Simulation summary

At the r²SCAN level, NbO4W [Cmmm, #65] shows an optical transmission window width above the lowest-energy plasmon of 0.78 eV, a width of the photon-energy interval showing hyperbolic behaviour of 0.86 eV, a chroma of 11, a CIELAB L* of 70, a red–green coordinate a* of 6 and a colour coordinate b* of 10.